| Crystal | Space group | System | Method | Remark | Result |
|---|---|---|---|---|---|
| Sb_6 cluster supported on a WSe$_2$ monolayer | - | most stable 3D or vertical isomer | r²SCAN+rVV10 | - | shortest Sb-Sb bond length in the cluster 2.85 Å; distance to the nearest surface Se atom 3.70 Å; net Bader charge of the cluster 0.09 e; net spin magnetization of the cluster by Hirshfeld partitioning 0.0 μB; cluster/support interaction energy with the isolated cluster kept at its adsorbed geometry (positive for attraction) 0.87 eV |
| the reaction [RuCl2(CO)3]2(g) + 5/2 Si2H6(g) → Ru2Si3(s) + 2 SiCl2(g) + 6 CO(g) + 15/2 H2(g) | - | - | CCSD(T) with measured sublimation enthalpies and rev-vdW-DF2's formation energy of the solid | - | change in enthalpy on reaction, ΔH, at 298 K -0.14 eV |
| an extra Cl atom in amorphous WSi2 | - | in one cell, at the most stable site, with nearby atoms W 2.38, W 2.45, Si 2.92 Å away | r²SCAN | a most stable site has a host atom moved to another place, and a lower one may have been missed; a learned potential made the glass | atoms-in-molecules (AIM) net charge on the Cl atom -0.65 e; approximate partial volume of Cl 14.4 Å³; largest shift in a host atom's position (one silicon atom) 2.97 Å |
| GaN | - | point defect $\mathrm{N_{Ga}}$, total magnetic moment 1 μB for q = +1 and 0 μB for q = 0 | HISS | such values missed their lab check | PL FWHM (0 K, electron capture, initial charge +1) 0.40 eV; PL band width W(0 K) for hole capture by the 0 state 0.35 eV |
| bare Si(100), with buckled dimers (p(2×2)) | - | C atom (in C2H6N; bonded to 3 H and N; one of 2 alike) of reacted Ta(NMe2)5 (split into C6H18N3Ta (on Si) and 2 × C2H6N (on Si)), coverage 0.85 per nm² | r²SCAN ΔSCF on r²SCAN+rVV10 geometries | its lab check passed, but had no case like this; other products may be lower | C 1s XPS peak position on a binding-energy scale zeroed at the adsorbate-free surface's vacuum level and calibrated with one measured line 290.42 eV |
| the Σ29 (423)[11-2] symmetric tilt grain boundary in rock-salt TiN | - | - | RPBE | not checked against measurements | W$_{sep}$ (work of separation) 2.39 J m⁻² |
| NH$_2$/NH-terminated amorphous Si$_3$N$_4$ (4.3 NH$_2$/nm², 4.3 NH/nm²) | - | reaction Mo(NMe2)4 → MoC8H24N4* (in which the surface's N-Si bond parts; Mo(NMe2)4 = tetrakis(dimethylamido)molybdenum), 1.16 nm² supercell | rev-vdW-DF2//r²SCAN+rVV10 | not checked against measurements; a structure isn't fully relaxed; its edge-sharing tetrahedra may be unusually reactive; one patch of a glass that a learned potential made; other bonds change too; the slab has a lower form | E(adsorbed products) − E(separated reactants) -1.09 eV |
| non-crystalline In–Ga–Zn oxide with [In]:[Ga]:[Zn] = 2:2:1 | - | O atom (bonded to 1 In and 2 Ga; 3.54 Å from the defect) at interstitial H (charge -1; as a hydroxyl; nearest metals Ga at 2.4 Å, In at 2.4 Å, Zn at 2.5 Å, Zn at 2.7 Å and In at 3.1 Å) | r²SCAN | such values missed their lab check; a learned potential made the glass; metals trap two of the electrons, and in HSE06 such forms are almost never as stable as charge +1; includes a lasting rearrangement of the glass | C_Q (e²qQ/h) of ¹⁷O 5.50 MHz; η (EFG) 0.11 |
| gas-phase EI fragmentation pathway GeF$_4$(NH$_3$) + e⁻ → GeF$_3$(NH$_3$) + F⁺ + 2e⁻ | - | - | B2GP-PLYP-D3(BJ)//ωB97X-D3(BJ) | not checked against measurements | thermochemical onset at 0 K 22.74 eV |
| encounter complex of NbBr$_5$ and SiH$_2$ preceding the gas-phase insertion that yields Nb(SiH$_2$Br)Br$_4$ | - | spin singlet | ωB97X-D3(BJ) | - | ΔS(298 K, 1 bar) relative to separated reactants -150.9 J/(mol K); internuclear distance R(Nb–H) of the additional bond between the two reactant fragments 1.92 Å; Mayer bond order for the additional inter-reactant Nb-H bond 0.44; Hirshfeld charge of the first reactant fragment 0.09 e |
| reaction Ru(cymene)(chd)* → Ru(cyclo[C(C(CH3)2)CHCHC(CH3)CHCH])(chd)* + H* on Ru(0001) precovered with 5.0 H per nm² | - | 1.59 nm² cell, chd: 1,3-cyclohexadiene, cymene: p-cymene | optB88-vdW//rev-vdW-DF2 | the same calculation in rev-vdW-DF2 missed its lab check on clean surfaces' barriers; the search may have missed a lower arrangement of the layer | activation energy from the adsorbed reactant 0.39 eV; ΔΔE_TS (covered − clean, each vs. gas phase) 0.14 eV |
| gaseous SiF2ClI | - | name: chlorodifluoroiodosilane | r²SCAN-D4//ωB97X-D3(BJ) | this method's mean absolute error is over its lab check's limit | vertical ionization potential 10.33 eV |
| third transition state in the aqueous oxidation of the Ge-Si bond of Ge(SiH3)(OH)2-SiH3 (a cluster model of SiGe) by H2O2 | - | 3 further explicit waters, etchant at 1 mol/L, multistep oxidation; at this point: Ge-O forms, O-O breaks and 2 H transfers | B3LYP-D4/C-PCM | - | Ge–Si(leaving group) distance 5.034 Å; imaginary frequency (absolute value) 318 cm^-1; incipient Ge–O bond length 2.649 Å; angle θ between the incipient bond and the bond to the leaving group (LG) 15 ° |
| carbon-doped oxide (SiCOH) with one CH3 per Si (amorphous Si$_{22}$C$_{22}$O$_{33}$H$_{66}$ model) | - | one Ar atom, most favorable site in one cell, center to nearest glass atom 2.39 Å before insertion, shortest contact after insertion 2.73 Å for Ar–H, no thermal motion | r²SCAN+rVV10 | the glass is a bond-switching model | harmonic vibrational frequency of the guest's highest mode with the glass atoms frozen 80 cm^-1; 2nd highest guest harmonic frequency in the frozen-host approximation 70 cm^-1; harmonic vibrational frequency of the guest's 3rd highest mode with the glass atoms frozen 60 cm^-1 |
| antipolar orthorhombic (Pbca) HfO2 with Ti on 6.25% of the cation sites | - | clamped to the polar phase's (111) plane at +1% biaxial strain, in its own lowest orientation, one quasi-random Hf30Ti2O64 cell | r²SCAN+rVV10 | - | average Bader charge per Ti atom 2.36 e; average Bader charge per Hf atom 2.73 e; average Bader charge per O atom -1.35 e |
| borophosphosilicate glass (Si$_{28}$B$_6$P$_4$O$_{75}$, B:P:Si = 3:2:14) | - | one HCl molecule, most favorable site in one cell, center to nearest glass atom 3.07 Å before insertion, shortest contact after insertion 1.88 Å for H–O, no thermal motion | r²SCAN+rVV10 | the glass is a bond-switching model; for the intact gas, which may also react with the glass | harmonic vibrational frequency of the guest's highest mode with the glass atoms frozen 2710 cm^-1; 2nd highest guest harmonic frequency in the frozen-host approximation 520 cm^-1; harmonic vibrational frequency of the guest's 3rd highest mode with the glass atoms frozen 370 cm^-1; ω$_{harm}$ of the guest (4th highest mode, fixed host) 130 cm^-1; ω$_{harm}$ of the guest (5th highest mode, fixed host) 110 cm^-1; ω$_{harm}$ of the guest (6th highest mode, fixed host) 80 cm^-1 |
| ZnInGaO4 | R3m | Si on In's site, ordered model, charge +1, no free-carrier scattering, 1e20 defects/cm³, averaged over directions | HSE06 (partly with r²SCAN force constants) + T-matrix and Boltzmann transport | the same calculation in r2SCAN missed its lab check on dopants that give free carriers; the real, disordered material conducts heat much less well | lattice thermal conductivity κ$_L$ at 300 K in the mass-only approximation for defect scattering 23.7 W/m-K |
| non-crystalline In–Ga–Zn oxide with [In]:[Ga]:[Zn] = 5:1:6 | - | In atom (bonded to 5 O; 3.08 Å from the defect) at interstitial H (charge -1; as a hydroxyl; nearest metals In at 2.6 Å, In at 2.7 Å, In at 2.7 Å, Zn at 2.8 Å and Ga at 2.9 Å) | HSE06 on r²SCAN geometries | such values missed their lab check, which had only other elements; a learned potential made the glass; metals trap two of the electrons, and in HSE06 such forms are almost never as stable as charge +1; includes a lasting rearrangement of the glass | quadrupole coupling constant C_Q of ¹¹⁵In 302 MHz |
| La/Ge co-doped HfO$_2$ (12.5/6.25 cat.%, antipolar o-phase, Pbca) with 3.12% of its O sites vacant for charge balance | - | zero external stress, random alloy modelled by one Hf$_{26}$La$_4$Ge$_2$O$_{62}$ SQS | r²SCAN+rVV10 | - | average Bader charge per La atom 2.15 e; average Bader charge per Hf atom 2.72 e; average Bader charge per Ge atom 2.50 e; average Bader charge per O atom -1.36 e |
| GaAs | - | ($\mathrm{Ti_{Ga}}$–$\mathrm{Vac_{Ga}}$) defect complex, most stable configuration on the diffusion path | r²SCAN | a rival form or path lies close; this method missed its lab check | lowest principal value of the force dipole tensor at defect charge q = -2, Fermi level at the top of the valence band (positive when it dilates the crystal) -5.7 eV; intermediate principal component of the defect elastic dipole in charge state -2, Fermi energy at the valence-band maximum, positive for a defect that expands the host -4.0 eV; largest principal value of the elastic dipole tensor in charge state -2 with the Fermi level at the VBM (positive for lattice expansion) -3.1 eV |
| hydroxylated α-Al$_2$O$_3$(0001) surface with 15.3 bridging OH groups per nm² | - | Si atom (in ClH2Si; bonded to 2 H and Cl, and to O of the surface) of the adsorbed product of the step O-H* + SiH2Cl2 → O-SiH2Cl* + HCl, θ = 0.73 nm⁻² | r²SCAN on r²SCAN+rVV10 geometries | the product may have lower forms | Bader atomic charge q(Si) in the electronic ground state 2.87 e; q$_{Bader}$(Si) with the core hole (hole charge included) 2.36 e; gain in QTAIM electron population of the adsorbate due to the core hole (exaggerates the charge transfer) 0.32 |
| amorphous In-Ga oxide (In:Ga = 1:5) | - | O atom (neighbours Ga at 1.85 Å (which has 4 O), Ga at 1.85 Å (4 O), In at 2.13 Å (4 O); 2.86 Å from the defect) at an O vacancy (charge +1; the missing O was bonded to 1 In and 2 Ga; nearest metals Ga at 1.8 Å, In at 2.0 Å, Ga at 2.5 Å, Ga at 3.4 Å and Ga at 3.5 Å) | HSE06 on r²SCAN geometries | a learned potential made the glass | atomic s spin population ρ$_s$ in the PAW sphere 0.010 electrons; α minus β p-electron population in the atom's PAW sphere 0.057 electrons |
| CH$_3$NC(CH$_3$)NCH$_2$ on Co/Si-terminated CoSi(100) | - | - | r²SCAN+rVV10//rev-vdW-DF2 | the same calculation in rev-vdW-DF2 missed its lab check on binding energies; the slab's lower magnetic state isn't used | Gibbs free energy change on adsorption (harmonic) at 200 °C and 10 Pa -1.88 eV; Gibbs free energy change on adsorption (harmonic) at 300 °C and 10 Pa -1.57 eV; Gibbs free energy change on adsorption (harmonic) at 400 °C and 10 Pa -1.27 eV |
| gaseous RuI4 | - | name: ruthenium tetraiodide | B2GP-PLYP-D3(BJ)//ωB97X-D3(BJ) | not checked against measurements; a ground state's spin is unsure; probably a little low, as the bonds to iodine come out too short | vertical detachment energy of the anion 4.01 eV |
| gaseous BCl(OMe) | - | name: chloro(methoxo)boron | CCSD(T)//ωB97X-D3(BJ) | not checked against measurements | vertical ionization potential 8.30 eV; adiabatic IP 6.59 eV; vertical electron affinity 0.48 eV; AEA 0.98 eV; vertical detachment energy of the anion 1.62 eV |
| Al_Si substitution at the Σ11 (113)[1$\bar{1}$0] STGB in CaF2-type CoSi$_2$ | - | solute coverage of 1.07 nm⁻² | LAK + Landauer transport | the same calculation in r2SCAN missed its lab check on pure metals' clean boundaries; may not be converged | added area-specific resistance vs. the undoped boundary -0.28 fΩ m²; RA 1.79 fΩ m²; mean electron reflectivity 58.7 %; G/A (Landauer) 0.3286 ×10¹⁵ S/m² |
| methylated amorphous SiO2 (a model of SiOCH), with 2.8 Si-CH3 and 1.4 OH per nm², carrying the product of O-H* + RuCp2 → O-Ru(C5H5)* + CpH | - | reaction Ru(C5H5)* + H2 → RuH* + CpH, 1.45 nm² cell, gas at 10 Pa | transition-state theory on HSE06-D3(BJ)//r²SCAN+rVV10 | not checked against measurements; a lower path may exist; a spin crossing wasn't calculated; its electronic state is in doubt; one patch of a glass that a learned potential made; the product can fall back, so it assumes a further step that takes 1 s; the slab may have a lower form; with estimated vibrations | log10(r$_{net}$ / s⁻¹) per site at 150 °C, competing reactions neglected -11.3; log10(r$_{net}$ / s⁻¹) per site at 250 °C, competing reactions neglected -11.2; log10(r$_{net}$ / s⁻¹) per site at 350 °C, competing reactions neglected -11.2; log10(r$_{net}$ / s⁻¹) per site at 450 °C, competing reactions neglected -11.1 |
| clean Si(001)-2x1 with its in-plane lattice constant changed by +3.0% | - | reaction Te (adatom) + Si (top layer) → Te (top layer) + Si (adatom) (an adatom's exchange into the top layer), 2.51 nm² surface cell | RPBE//r²SCAN+rVV10 | not checked against measurements; a bare dimer is flat rather than buckled in some state; on this stretched face a flat dimer may be lower | E$_{rxn}$ 0.68 eV; reaction energy to the product, at the best site found 0.62 eV |
| ion-pair production in the gas phase (e + WO$_2$(OH)$_2$ → WO$_2$(OH)⁺ + OH⁻ + e) | - | - | r²SCAN-D4//ωB97X-D3(BJ) | not checked against measurements | thermochemical onset at 0 K 12.58 eV |
| Lu3Ir2Ge3 | Cmcm | r2SCAN structure, axes a < b < c | GGA-PBEsol | - | ballistic-limit conductance per cross-sectional area, current crossing the (111) plane 0.366 ×10¹⁵ S/m² |
| ZrO$_2$, polar orthorhombic Pca21 structure, O sublattice 1.56% vacant with no charge compensation | - | zero stress, Zr$_{32}$O$_{63}$ supercell, homogeneous switching via Pbcm with O atoms crossing the cation planes | r²SCAN+rVV10 | - | average anion displacement relative to the cations 0.694 Å; mean effective charge of an anion over its switching displacement -2.02 e |
| gaseous bis(1-dimethylamino-2-methyl-2-propoxo)tin (Sn(dmamp)2) | - | Sn atom (bonded to 2 O and 2 N), molecule in vacuo | PBEsol ΔSCF on r²SCAN+rVV10 geometries | its calibration, in a metal, may not carry over | Sn 3d5/2 core-electron binding energy (CEBE) relative to vacuum after calibration to a single measured line 490.55 eV |